Task: estimate the DFT-PBEsol result for NiY2SiS6 in P4/mmm.
Answer: heat of formation -0.94 eV per atom

Q: What does DFT-PBEsol give for Hf3Si3N8 in R3 (remark: doubtful)?
A: The m_e* is 1.00 m_e.

Task: estimate the DFT-PBE result for Tl2Pb3O5F2 in I4/mmm.
Answer: computed E_g^dir 1.414 eV

Task: estimate the PET-OMat-S (machine-learned potential) result for Sn2GeSi in Pmm2 (+1% biaxial strain in the (001) plane).
Answer: strain energy 1.431 meV atom⁻¹ and mean in-plane stress (negative in compression) 0.791 GPa

Q: What does DFT-PBEsol give for C2GeSi in R3m?
A: The volume per atom is 11.2 Å³/atom.

Q: What does SevenNet-l3i5 (machine-learned potential) give for AgIrRu2 in C2/m?
A: The heat of formation is 0.37 eV per atom.

Task: estimate the DFT-PBEsol result for V3ZrN4 in Pm-3m.
Answer: computed band-gap energy 0.00 eV

Q: What does HSEsol give for MnBiO2S in P4mm?
A: The largest single-site spin moment (m_max) is 3.359 μ_B.

As measured, Al0.25Ga0.75N (alloy) has an optical gap of 4.2 eV (film, nanostructure, 10 K, approximate absorption edge, waveguide layer in GaN quantum dot heterostructure, photoluminescence excitation).
Q: What does DFT-PBEsol give for Ga3AlN4 in Pm (+2.4% uniaxial strain along [010], other dimensions held)?
A: The computed band-gap energy is 2.21 eV.

Task: estimate the DFT-PBEsol result for AlIn2PAs2 in Imm2 (+1.5% shear strain between [010] and [001]).
Answer: direction-averaged hole mass m_h (harmonic mean) 0.112 m_e, strain energy 0.756 meV atom⁻¹ and τ 0.644 GPa

Task: estimate the SevenNet-l3i5 (machine-learned potential) result for PdLi in R-3m.
Answer: isotropic shear modulus μ (Hill approximation) 28.80 GPa, Hill Young's modulus E_H 77.15 GPa, ΔE (vs. P-6m2 phase) -0.63 meV atom⁻¹, Hill-averaged Poisson ratio 0.339, polycrystalline longitudinal sound velocity 4.229 km s⁻¹ and aggregate shear-wave velocity V_S 2.086 km s⁻¹

In experiments on ZnAu (CsCl type, Pm-3m) at ambient pressure, the band gap is 0 eV (a metal, no gap).
Q: What does r2SCAN+SOC give for B2 ZnAu in Pm-3m (at 10 GPa)?
A: The computed band-gap energy is 0.00 eV.